Simulation summary

With PBE, we obtain for AlCu2Hf (P4mm) (with the lattice vectors of TiCu2Al) (remark: without LO-TO splitting) a top zone-centre optical mode of 321 cm-1.
With MACE-MPA-0 (machine-learned potential), we obtain for ordered MgS0.5Se0.5 (P-4m2) (remark: without LO-TO splitting) a top zone-centre optical mode of 296 cm-1.
Calculations on Ge5CSi10 (P1) with PET-MAD-S 1.6 (machine-learned potential) (remark: without LO-TO splitting) yield a top zone-centre optical mode of 635 cm-1.
Calculations on ordered Al1.5Ga0.5O3 (Cm) (biaxial ε_∥ = +3%, (010) plane) with PET-OMAD-S (machine-learned potential) (remark: without LO-TO splitting) yield a top zone-centre optical mode of 745 cm-1.
Experimentally, unstrained AgF (Fm-3m) has a zone-centre TO phonon of 176 cm⁻¹ (low temperature). With PET-MAD-S 1.6 (machine-learned potential), we obtain for NaCl-type AgF (uniaxial [001] strain of +2.4%) (remark: without LO-TO splitting) a top zone-centre optical mode of 215 cm-1.
Calculations on gamma′-Ni3Al (Pm-3m) with PBEsol (remark: without LO-TO splitting) yield a top zone-centre optical mode of 343 cm-1.
Calculations on Al2LuLaO6 (P-3m1) with SevenNet-0 (machine-learned potential) (remark: without LO-TO splitting) yield a top zone-centre optical mode of 855 cm-1.
With PET-OMAD-S (machine-learned potential), we obtain for Pd2Au (P-3m1) (with the lattice vectors of AuAg2) (remark: without LO-TO splitting) a top zone-centre optical mode of 156 cm-1.
With PET-MAD-S 1.6 (machine-learned potential), we obtain for YPb2PS6 (Fm-3m) (remark: without LO-TO splitting) a top zone-centre optical mode of 423 cm-1.
With PBE, we obtain for In2AlN2As (P3m1) (remark: without LO-TO splitting) a top zone-centre optical mode of 575 cm-1.
Calculations on HgCdSeTe (Pmm2) with LDA (remark: without LO-TO splitting) yield a top zone-centre optical mode of 180 cm-1.
Calculations on GaAl3As4 (Amm2) (-1.2% biaxial strain in the (100) plane) with PET-MAD-S 1.6 (machine-learned potential) (remark: without LO-TO splitting) yield a top zone-centre optical mode of 385 cm-1.
With PET-OMat-S (machine-learned potential), we obtain for WO3 (Pm-3m) (+0.8% biaxial strain in the (110) plane) (remark: without LO-TO splitting) a top zone-centre optical mode of 602 cm-1.
With PBEsol, we obtain for LiLa (Pm-3m) (with the lattice vectors of LaMg) (remark: without LO-TO splitting) a top zone-centre optical mode of 293 cm-1.
With PBEsol, we obtain for Ca2H3NO6 (P-62m) (remark: without LO-TO splitting) a top zone-centre optical mode of 3706 cm-1.
Calculations on Mo3NaO9 (P6/mmm) with PET-OMAD-S (machine-learned potential) (remark: without LO-TO splitting) yield a top zone-centre optical mode of 838 cm-1.